At the PBEsol ΔSCF on r²SCAN+rVV10 geometries level, a C atom (in C2H8NSi; bonded to 3 H and N; one of 2 alike) of the adsorbed product of the step O-SiH(NMe2)2* → O-SiH2(NMe2)* + MeN=CH2 (earlier: SiH(NMe2)3 binds at O-H and loses NMe2 as HNMe2) on α-cristobalite SiO2(101) with 4.9 single silanols per nm² (coverage 0.61 per nm²) (remark: not checked against measurements; the product may have lower forms) shows a core-level C 1s binding-energy shift (relative to C bonded to 3 H and N in gaseous SiH(NMe2)3) of 0.26 eV.